## a bilayer of α-In2Se3 (fourfold side up) on α-In2Se3 (fourfold side down) in AbBcA AcBbA stacking, at +1% biaxial strain, sites lettered from the bottom, anions in capitals
DFT-LDA results
remark: not checked against measurements
stacking energy ΔE_stack relative to the AbBcA BaCcB registry: 109.12 meV per unit cell
interlayer gap Δz between the interfacial atomic planes: 3.724 Å

## bilayer of α-In2Se3-type Ga2S3 (fourfold side up) on α-In2Se3-type Ga2S3 (fourfold side down) midway between AbBcA BaCcB and AbBcA CbAaC stacking, stacking listed bottom to top, anions in uppercase
HSE06-D3(BJ) on r2SCAN+rVV10 geometries results
remark: not checked against measurements; sensitive to the layer spacing, which this method didn't relax
stacking energy ΔE_stack relative to the AbBcA BaCcB registry: 20.84 meV per unit cell

## bilayer of α-In2Se3-type In2S3 (fourfold side up) on α-In2Se3-type In2S3 (fourfold side down) in AbBcA AcBbA stacking, stacking listed bottom to top, anions in uppercase
optB86b-vdW results
remark: not checked against measurements; a layer's own planes slip at some shifts, so it may keep its form only by symmetry; sensitive to the choice of valence shells
stacking energy ΔE_stack relative to the AbBcA BaCcB registry: 100.79 meV per unit cell
interlayer gap Δz between the interfacial atomic planes: 3.687 Å